| Crystal | Space group | Method | Result |
|---|---|---|---|
| OsC$_6$N$_4$H$_8$Cl$_4$ | P-1, No. 2 | r²SCAN+rVV10 | electron occupation of the 1s subshell per hydrogen atom 0.6; occupied H 1s band centre relative to the VBM -7.48 eV; electron occupation of the 3p subshell per chlorine atom 5.4; occupied Cl 3p band centre relative to the VBM -2.82 eV |
| Ba$_2$Ga$_3$Pd | Pmm2, No. 25 | r2SCAN | density of states at the Fermi level 0.34 per eV per atom |
| AsRh$_2$Si | Pmc2$_1$, No. 26 | r2SCAN | PDOS(E$_F$) of rhodium 4d orbitals per eV per atom of Rh 0.16; PDOS(E$_F$) of silicon 3p orbitals per eV per atom of Si 0.10; PDOS(E$_F$) of arsenic 4s orbitals per eV per atom of As 0.024; PDOS(E$_F$) of arsenic 4p orbitals per eV per atom of As 0.12 |
| CaMoO$_6$Sc$_2$ | P1, No. 1 | r²SCAN+U | elastic constant C$_{11}$ 284 GPa; elastic constant C$_{12}$ 148 GPa; elastic constant C$_{13}$ 109 GPa; elastic constant C$_{22}$ 272 GPa; elastic constant C$_{23}$ 109 GPa; elastic constant C$_{33}$ 224 GPa |
| NiPt$_3$Rh$_4$ | I4/mmm, No. 139 | r2SCAN | volume-normalised absorption cross-section of a small spherical particle in water over 400–700 nm 8.7 μm²/μm³; volume-normalised absorption cross-section of a small spherical particle in water over 700–1350 nm 1.9 μm²/μm³ |
| Fe$_2$Ni$_8$Rh | C2/m, No. 12 | r2SCAN | local magnetic moment on Fe 3.15 Bohr magnetons; local magnetic moment on Rh 0.70 Bohr magnetons |
| alpha-PbO2-type GeO$_2$ | - | r²SCAN + SOC | VB spin splitting 0.00 meV; spin-splitting parameter α of the valence band 0.00 eV Å; conduction band spin-splitting energy 0.00 meV; SOC-induced spin-splitting parameter α (conduction band) 0.00 eV Å |
| Ir$_2$La$_2$Y$_3$ | C2/m, No. 12 | r2SCAN | net spin moment μ$_S$ from a spin-orbit calculation 0.00 μB per formula unit |
| Al$_4$Cr$_2$O$_{12}$Zn$_3$ | C2/m, No. 12 | r²SCAN+U | elastic constant C$_{46}$ -25.7 GPa |
| C$_{12}$H$_5$N$_5$O$_2$S$_6$ | P-1, No. 2 | r²SCAN+rVV10 | average Bader charge of C 0.11 e; average Bader charge of H 0.16 e; average Bader charge of O -0.51 e; average Bader charge of N -1.00 e; average Bader charge of S 0.66 e |
| BiCo$_2$Ho$_5$ | I4/mcm, No. 140 | r2SCAN | shear modulus of elasticity 23.0 GPa; modulus of elasticity 60.7 GPa; Poisson's ratio σ 0.32; mass per unit volume 9.85 g/cm³; inverse volume compressibility 56.7 GPa; universal anisotropy index A^U 1.1 |
| N$_3$ReYb | C2/c, No. 15 | HSE06 | computed energy band gap 0.78 eV |
| Ba$_3$I$_2$S$_4$ | C2/c, No. 15 | r²SCAN+rVV10 shifted to the HSE06 gap | E$_{onset}$ (direct absorption, α = 1/μm) 3.47 eV; computed excess of the optical onset over the energy gap 0.22 eV; E$_{onset}$ (direct absorption, α = 10/μm) 4.80 eV; α$_{direct}$ at λ = 589 nm 0.00 per μm; maximum theoretical PV efficiency for a 0.5-micrometer-thick absorber (direct absorption only) 1.5 % |
| C$_{15}$H$_{13}$NO$_3$ | P-1, No. 2 | r²SCAN+rVV10 | energy above the convex hull 206 meV atom⁻¹; atomisation energy per atom 5.16 eV atom⁻¹; mass per unit volume 1.49 g/cm³ |
| La$_2$MgRh$_4$Sb$_3$ | P-4m2, No. 115 | r2SCAN | electron occupation of the 5d subshell per lanthanum atom 2.2; barycentre of the filled part of the La 5d band referenced to the Fermi energy -2.50 eV; electron occupation of the 4f subshell per lanthanum atom 0.2; barycentre of the filled part of the La 4f band referenced to the Fermi energy -1.81 eV; electron occupation of the 4d subshell per rhodium atom 8.5; barycentre of the filled part of the Rh 4d band referenced to the Fermi energy -2.58 eV |
| W2B3 | Imm2 | r2SCAN | unscreened free-carrier plasma energy ħω_p 5.60 eV; minimum unscreened plasma energy over polarizations 5.40 eV; negative of the ratio of the real to the imaginary part of the permittivity at 633 nm 0.01; solar absorptance of an opaque sample 42 %; VLT (10 nm film) 24 %; spectral width of the hyperbolic regime 0.00 eV |
| Cr$_3$O$_{24}$P$_6$W | P1, No. 1 | r²SCAN+U | elastic constant C$_{44}$ 49.5 GPa; elastic constant C$_{55}$ 48.1 GPa; elastic constant C$_{66}$ 61.8 GPa; elastic constant C$_{14}$ -1.8 GPa; elastic constant C$_{15}$ 1.9 GPa; elastic constant C$_{16}$ 0.1 GPa |
| ZrTiCu | P4/mmm | r2SCAN | average Bader volume per Zr atom 19.2 Å^3; average Bader volume per Ti atom 13.5 Å^3; average Bader volume per Cu atom 19.0 Å^3 |
| CInTiZr$_2$ | P4/mmm, No. 123 | r2SCAN | volume-normalised absorption cross-section of a small spherical particle in water over 400–700 nm 9.8 μm²/μm³; volume-normalised absorption cross-section of a small spherical particle in water over 700–1350 nm 4.7 μm²/μm³ |
| C$_{12}$Cl$_{10}$S$_2$ | C2/c, No. 15 | r²SCAN+rVV10 | electron effective mass along an axis tilted 10 degrees from [101] 1.2 m₀; effective electron mass in the b direction 2.6 m₀; electron effective mass along an axis tilted 14 degrees from [10−1] 3.4 m₀ |
| GeTe$_5$Y$_6$ | C2/m, No. 12 | r²SCAN+rVV10 | unscreened free-carrier plasma energy ħω_p 3.59 eV; minimum unscreened plasma energy over polarizations 3.41 eV; first (lowest) plasmon energy 15.87 eV; solar absorptance of an opaque sample 58 %; VLT (10 nm film) 59 %; spectral width of the hyperbolic regime 0.00 eV |
| B$_4$Yb | P4/mbm, No. 127 | r2SCAN | d(log moment)/d(log volume) -1.00; inverse volume compressibility 163 GPa |
| Cu$_4$Mg$_2$ScTi | P4/mmm, No. 123 | r2SCAN | volume-normalised absorption cross-section of a small spherical particle in water over 400–700 nm 22 μm²/μm³; volume-normalised absorption cross-section of a small spherical particle in water over 700–1350 nm 7.2 μm²/μm³ |
| Co$_5$Ga$_4$Mn | P4/mmm, No. 123 | r2SCAN | electron occupation of the 3d subshell per manganese atom 5.7; barycentre of the filled part of the Mn 3d band referenced to the Fermi energy -2.12 eV; electron occupation of the 3d subshell per cobalt atom 8.0; barycentre of the filled part of the Co 3d band referenced to the Fermi energy -1.74 eV; electron occupation of the 4s subshell per gallium atom 1.1; barycentre of the filled part of the Ga 4s band referenced to the Fermi energy -7.63 eV |